DFT results

compound; space group; system; theory; result
CaSnBr4; C2/m; -; HSE; "calculated direct band gap 3.416 eV; directionally averaged hole effective mass (harmonic mean) 0.717 m0"
Ba2CaRuSe6; I4/m; -2.4% biaxial strain parallel to (001); SOGGA; magnetic moment 0.00 μB per atom